Computed values

When Sr3HgIn (space group #63) is calculated with r²SCAN, the CIE L* is 81, the CIELAB red-green coordinate a* is 5, the b* is 4 and the chroma (C*_ab) is 6.

When Fe2CoAlC (space group #123) is calculated with r²SCAN, the CIE L* is 70, the CIELAB red-green coordinate a* is 2, the b* is 1 and the chroma (C*_ab) is 2.

We ran r²SCAN on Pd4Cu3Sn (space group P4/mmm) and found that its CIE L* is 82, its CIELAB red-green coordinate a* is 1, its b* is 7 and its chroma (C*_ab) is 7.

We ran r²SCAN on Zr3GeC (space group Cmcm) and found that its CIE L* is 72, its CIELAB red-green coordinate a* is -1, its b* is 1 and its chroma (C*_ab) is 1.

We ran r²SCAN on BaAu3Ga (space group #129) and found that its CIE L* is 73, its CIELAB red-green coordinate a* is -1, its b* is -6 and its chroma (C*_ab) is 6.

We ran r²SCAN on IrPtCuGa (space group F-43m) and found that its CIE L* is 78, its CIELAB red-green coordinate a* is 1, its b* is 1 and its chroma (C*_ab) is 2.

We ran r²SCAN on Zr2NH2 (space group #164) and found that its CIE L* is 81, its CIELAB red-green coordinate a* is 4, its b* is 7 and its chroma (C*_ab) is 8.

When LaPt3Al2 (space group #191) is calculated with r²SCAN, the CIE L* is 78, the CIELAB red-green coordinate a* is 2, the b* is 2 and the chroma (C*_ab) is 3.

We ran r2SCAN+rVV10 on CaIn2Sb (space group #123) and found that its CIE L* is 88, its CIELAB red-green coordinate a* is 1, its b* is 4 and its chroma (C*_ab) is 4.

We ran r²SCAN on YTi2CoIr (space group #107) and found that its CIE L* is 75, its CIELAB red-green coordinate a* is 1, its b* is -1 and its chroma (C*_ab) is 1.

We ran r²SCAN on Sc3SiC (space group Cmcm) and found that its CIE L* is 72, its CIELAB red-green coordinate a* is 5, its b* is 0.00 and its chroma (C*_ab) is 5.

We ran r²SCAN on Y3AuZn2 (space group P4/mmm) and found that its CIE L* is 75, its CIELAB red-green coordinate a* is -1, its b* is 4 and its chroma (C*_ab) is 4.